First-principles data

O1-NiO$_{2}$ was studied in DFT (LDA), where its energy per atom referenced to the R-3m structure equals -19.63 meV/atom.